First-principles data

amorphous HfO$_2$ with 6.7 OH/nm², reaction Hf(NMe2)4 → HfC8H24N4(H)* (in which the surface's O-H bond parts, with what it took from the surface in brackets; Hf(NMe2)4 = tetrakis(dimethylamido)hafnium) at a full inhibitor layer of HCOOH (bound by HCOOH + OH* → CHO2* + H2O; 6.7 per nm²), less one molecule per cell,, 1.19 nm² cell, gas at 10 Pa
functional: transition-state theory on ωB97M-V//r²SCAN+rVV10
remark: not checked against measurements; an unconfirmed saddle; one patch of a glass that a learned potential made; the product can fall back, so it assumes a further step that takes 1 s; with estimated vibrations
log10 of the net rate per site in s⁻¹, ignoring competing reactions (150 °C): -10.1
log10 of the net rate per site in s⁻¹, ignoring competing reactions (250 °C): -12.1
log10 of the net rate per site in s⁻¹, ignoring competing reactions (350 °C): -13.5

clean TiN(100), reaction RuCpEt(CO)2 → Ru(C5H5)(CO)2* + Et* (RuCpEt(CO)2 = dicarbonyl(cyclopentadienyl)(ethyl)ruthenium) at a full inhibitor layer of bis(dimethylamino)dimethylsilane (bound by SiMe2(NMe2)2 → SiC4H12N* + C2H6N*; 1.1 per nm²), 1.78 nm² cell, gas at 10 Pa
functional: transition-state theory on optB88-vdW//r²SCAN+rVV10
remark: not checked against measurements; its electronic state is in doubt; other bonds change too; the inhibitors move aside, over an unknown barrier; the product can fall back, so it assumes a further step that takes 1 s; with estimated vibrations
log10 of the net rate per site in s⁻¹, ignoring competing reactions (150 °C): -9.1
log10 of the net rate per site in s⁻¹, ignoring competing reactions (250 °C): -10.2
log10 of the net rate per site in s⁻¹, ignoring competing reactions (350 °C): -10.9

Si$_{0.5}$Ge$_{0.5}$(100)(2×1) at 1 ML Cl coverage (one Cl on each dimer atom), reaction SiCl4 → SiCl3* + Cl* (opening one of the surface's Si-Ge bonds), 1.22 nm² cell, gas at 10 Pa
functional: transition-state theory on HSE06-D3(BJ)//r²SCAN+rVV10
remark: r2SCAN+rVV10 missed its lab check on sticking probabilities; one random arrangement of the alloy; the product can fall back, so it assumes a further step that takes 1 s
log10 of the net rate per site in s⁻¹, ignoring competing reactions (150 °C): -33.2
log10 of the net rate per site in s⁻¹, ignoring competing reactions (250 °C): -26.7
log10 of the net rate per site in s⁻¹, ignoring competing reactions (350 °C): -23.2
log10 of the net rate per site in s⁻¹, ignoring competing reactions (450 °C): -21.7

OH-covered wurtzite CoO(0001) (5.7 bridging OH/nm²) as a model for the native oxide on Co, reaction O-[C6H11]* + Ru(EtCp)2 → O-Ru(EtCp)* + [C6H11]EtCp* (Ru(EtCp)2 = bis(ethylcyclopentadienyl)ruthenium) at a full inhibitor layer of 3-hexyne (bound by hexyne + H* → C6H11*; 2.8 per nm²), less one molecule per cell,, 1.40 nm² cell, gas at 10 Pa
functional: transition-state theory on r²SCAN+rVV10
remark: not checked against measurements; a higher saddle may lie on the way; an unconfirmed saddle; the product can fall back, so it assumes a further step that takes 1 s; with estimated vibrations
log10 of the net rate per site in s⁻¹, ignoring competing reactions (150 °C): -31.5
log10 of the net rate per site in s⁻¹, ignoring competing reactions (250 °C): -26.3
log10 of the net rate per site in s⁻¹, ignoring competing reactions (350 °C): -24.3

pristine Cu(111), reaction SiH2(NEt2)2 → SiH(NEt2)2* + H* (SiH2(NEt2)2 = bis(diethylamino)silane) at a full inhibitor layer of butanethiol (bound by BuSH → C4H9S* + ½ H2; 6.1 per nm²), 1.48 nm² cell, gas at 10 Pa
functional: transition-state theory on optB88-vdW//r²SCAN+rVV10
remark: not checked against measurements; a surface atom is drawn up, over an unknown barrier; from a constrained structure, not a true saddle; its electronic state is in doubt; the final products' energy is unknown; with estimated vibrations
log10 of the net rate per site in s⁻¹, ignoring competing reactions (150 °C): -35.4
log10 of the net rate per site in s⁻¹, ignoring competing reactions (250 °C): -29.1
log10 of the net rate per site in s⁻¹, ignoring competing reactions (350 °C): -24.9

pristine Ru(0001), reaction Ru(tmm)(CO)3 → C7H5O3Ru* + H* (by C-H scission; Ru(tmm)(CO)3 = tricarbonyl(trimethylenemethane)ruthenium) at a full inhibitor layer of octylphosphonic acid (bound by OctPO3H2 → PC8H18O3* + ½ H2; 5.7 per nm²), 1.57 nm² cell, gas at 10 Pa
functional: transition-state theory on r²SCAN+rVV10
remark: not checked against measurements; an inhibitor lifts off the surface, over an unknown barrier; from a constrained structure, not a true saddle; includes a rearrangement of the surface; the final products' energy is unknown; the inhibitors move aside, over an unknown barrier; with estimated vibrations
log10 of the net rate per site in s⁻¹, ignoring competing reactions (150 °C): -97.5
log10 of the net rate per site in s⁻¹, ignoring competing reactions (250 °C): -79.1
log10 of the net rate per site in s⁻¹, ignoring competing reactions (350 °C): -66.6

amorphous InGaZnO$_4$ with 6.9 OH/nm², reaction O-H* + Hf(MeCp)2Me(OMe) → O-Hf(MeCp)2Me* + MeOH (Hf(MeCp)2Me(OMe) = methoxo(methyl)bis(methylcyclopentadienyl)hafnium), 1.16 nm² cell, gas at 10 Pa
functional: transition-state theory on rev-vdW-DF2//r²SCAN+rVV10
remark: this method missed its lab check on sticking probabilities; one patch of a glass that a learned potential made; the slab has a lower form; with estimated vibrations
log10 of the net rate per site in s⁻¹, ignoring competing reactions (150 °C): 4.1
log10 of the net rate per site in s⁻¹, ignoring competing reactions (250 °C): 3.4
log10 of the net rate per site in s⁻¹, ignoring competing reactions (350 °C): 2.2
log10 of the net rate per site in s⁻¹, ignoring competing reactions (450 °C): 1.3

pristine W(110), reaction WCl5 → WCl4* + Cl* at a full inhibitor layer of aniline (bound by aniline → C6H6N* + ½ H2; 2.7 per nm²), less one molecule per cell,, 1.48 nm² cell, gas at 10 Pa
functional: transition-state theory on optB88-vdW//r²SCAN+rVV10
remark: not checked against measurements; an upper limit; with estimated vibrations
log10 of the net rate per site in s⁻¹, ignoring competing reactions (250 °C): 4.1
log10 of the net rate per site in s⁻¹, ignoring competing reactions (400 °C): 4.0
log10 of the net rate per site in s⁻¹, ignoring competing reactions (550 °C): 4.0

bare NiSi(010), in the setting Pnma, whose b is the shortest axis, reaction Mo(CO)6 → MoC5O5* + CO*, 1.13 nm² cell, gas at 10 Pa
functional: transition-state theory on optB88-vdW//r²SCAN+rVV10
remark: r2SCAN+rVV10 missed its lab check on sticking probabilities; the product can fall back, so it assumes a further step that takes 1 s; the slab has a lower form
log10 of the net rate per site in s⁻¹, ignoring competing reactions (150 °C): 1.1
log10 of the net rate per site in s⁻¹, ignoring competing reactions (250 °C): 0.8
log10 of the net rate per site in s⁻¹, ignoring competing reactions (350 °C): -0.1
log10 of the net rate per site in s⁻¹, ignoring competing reactions (450 °C): -1.9

amorphous SiO$_2$ with 4.1 OH/nm², reaction [C6H5O]* + MoCl5 → Cl* + [C6H5O]MoCl4 at a full inhibitor layer of phenol (bound by phenol + OH* → C6H5O* + H2O; 4.1 per nm²), less one molecule per cell,, 1.45 nm² cell, gas at 10 Pa
functional: transition-state theory on rev-vdW-DF2//r²SCAN+rVV10
remark: not checked against measurements; an unconfirmed saddle; one patch of a glass that a learned potential made; the slab has a lower form; with estimated vibrations
log10 of the net rate per site in s⁻¹, ignoring competing reactions (250 °C): -11.2
log10 of the net rate per site in s⁻¹, ignoring competing reactions (400 °C): -9.1
log10 of the net rate per site in s⁻¹, ignoring competing reactions (550 °C): -7.6

pristine Pt(111), reaction Hf(OiPr)4 → Hf(OiPr)3* + OiPr* (Hf(OiPr)4 = tetraisopropoxohafnium), 1.67 nm² cell, gas at 10 Pa
functional: transition-state theory on optB88-vdW//r²SCAN+rVV10
remark: r2SCAN+rVV10 missed its lab check on sticking probabilities; its electronic state is in doubt; the product can fall back, so it assumes a further step that takes 1 s; the saddle may be that of another motion; with estimated vibrations
log10 of the net rate per site in s⁻¹, ignoring competing reactions (150 °C): -5.1
log10 of the net rate per site in s⁻¹, ignoring competing reactions (250 °C): -3.7
log10 of the net rate per site in s⁻¹, ignoring competing reactions (350 °C): -2.8
log10 of the net rate per site in s⁻¹, ignoring competing reactions (450 °C): -2.2

amorphous MoO3 with 4.1 OH per nm² (a model of molybdenum's native oxide), reaction RuCp2 → C10H9Ru* + H* (by C-H scission, and then H2O leaves to the gas, taking the surface's OH with it; RuCp2 = bis(cyclopentadienyl)ruthenium), 1.46 nm² cell, gas at 10 Pa
functional: transition-state theory on r²SCAN+rVV10
remark: this method missed its lab check on sticking probabilities; a lower path may exist; a spin crossing wasn't calculated; a structure isn't fully relaxed; an electron probably moves on adsorption; an upper limit; from a constrained structure, not a true saddle; its electronic state is in doubt; one patch of a glass that a learned potential made; the adsorbed molecule is an ion; the path was followed in a higher electronic state; with estimated vibrations
log10 of the net rate per site in s⁻¹, ignoring competing reactions (150 °C): -5.8
log10 of the net rate per site in s⁻¹, ignoring competing reactions (250 °C): -4.3
log10 of the net rate per site in s⁻¹, ignoring competing reactions (350 °C): -3.6
log10 of the net rate per site in s⁻¹, ignoring competing reactions (450 °C): -3.0

hydroxyl-covered wurtzite ZnO(0001) (bridging OH coverage 5.6 nm⁻²), reaction O-H* + Ru(EtCp)2 → O-Ru(EtCp)* + EtCpH (Ru(EtCp)2 = bis(ethylcyclopentadienyl)ruthenium) at a full inhibitor layer of (dimethylamino)trimethylsilane (bound by SiMe3(NMe2) + H* → SiC3H9* + C2H7N; 2.8 per nm²), 1.44 nm² cell, gas at 10 Pa
functional: transition-state theory on r²SCAN+rVV10
remark: not checked against measurements; from a constrained structure, not a true saddle; the final products' energy is unknown; the polar slab has an unscreened field; with estimated vibrations
log10 of the net rate per site in s⁻¹, ignoring competing reactions (150 °C): -52.7
log10 of the net rate per site in s⁻¹, ignoring competing reactions (250 °C): -42.9
log10 of the net rate per site in s⁻¹, ignoring competing reactions (350 °C): -36.2

clean amorphous Al$_2$O$_3$, reaction Ru(tmm)(CO)3 → Ru(tmm)(CO)2* + CO (Ru(tmm)(CO)3 = tricarbonyl(trimethylenemethane)ruthenium) at a full inhibitor layer of (dimethylamino)trimethylsilane (bound by SiMe3(NMe2) → SiC4H12N* + CH3*; 0.9 per nm²), 1.11 nm² cell, gas at 10 Pa
functional: transition-state theory on optB88-vdW//r²SCAN+rVV10
remark: not checked against measurements; an unconfirmed saddle; one patch of a glass that a learned potential made; the separated products may be too high; with estimated vibrations
log10 of the net rate per site in s⁻¹, ignoring competing reactions (150 °C): -6.0
log10 of the net rate per site in s⁻¹, ignoring competing reactions (250 °C): -5.0
log10 of the net rate per site in s⁻¹, ignoring competing reactions (350 °C): -4.3

Si(100)-(2×1), with one NH2 and one H on each dimer, and every NH2 on the same side of the row, reaction [C4H9S]* + Hf(NMe2)4 → NMe2* + [C4H9S]Hf(NMe2)3 (Hf(NMe2)4 = tetrakis(dimethylamido)hafnium) at a full inhibitor layer of butanethiol (bound by BuSH + NH2* → C4H9S* + NH3; 3.4 per nm²), less one molecule per cell,, 1.18 nm² cell, gas at 10 Pa
functional: transition-state theory on HSE06-D3(BJ)//r²SCAN+rVV10
remark: not checked against measurements; from a constrained structure, not a true saddle; the separated products may be too high; with estimated vibrations
log10 of the net rate per site in s⁻¹, ignoring competing reactions (150 °C): -8.8
log10 of the net rate per site in s⁻¹, ignoring competing reactions (250 °C): -8.4
log10 of the net rate per site in s⁻¹, ignoring competing reactions (350 °C): -8.1

β-Si3N4(0001) with 6.0 Si-H and 6.0 NH per nm², reaction Ru(tmm)(CO)3 → Ru(tmm)(CO)2* + CO (Ru(tmm)(CO)3 = tricarbonyl(trimethylenemethane)ruthenium), 1.50 nm² cell, gas at 10 Pa
functional: transition-state theory on ωB97M-V//r²SCAN+rVV10
remark: r2SCAN+rVV10 missed its lab check on sticking probabilities; from a constrained structure, not a true saddle; with estimated vibrations
log10 of the net rate per site in s⁻¹, ignoring competing reactions (150 °C): -11.6
log10 of the net rate per site in s⁻¹, ignoring competing reactions (250 °C): -9.7
log10 of the net rate per site in s⁻¹, ignoring competing reactions (350 °C): -8.4
log10 of the net rate per site in s⁻¹, ignoring competing reactions (450 °C): -7.4